## the gas-phase reaction SiMe2(NMe2)2 → SiHMe2(NMe2) + MeN=CH2
r2SCAN-D4//PBE0-D3(BJ) results
remark: not checked against measurements
reaction enthalpy at 298 K: 162.9 kJ mol⁻¹

## the Σ3 (55-1)/(117)[1-10] asymmetric tilt grain boundary in fcc Rh
r²SCAN results
radius of the largest sphere that contains no nucleus: 2.03 Å

## β-Si3N4 in P63/m, C on Si's site next to O on N's site, charge +1, Cs symmetry, local vibrational mode: the 3rd highest of 3, in a phonon gap
PBEsol at r2SCAN's lattice results
remark: its lab check passed, but had no case like this; may lie within the host's longitudinal optical band
harmonic frequency ω: 742 cm^-1

## rock-salt YP in Fm-3m, r2SCAN structure
r2SCAN with spin–orbit coupling + Boltzmann transport with a constant mean free path results
remark: the same calculation in r2SCAN missed its lab check
ordinary low-field Hall coefficient RH at 295 K (negative for electrons): -18.2 ×10⁻¹⁰ m³/C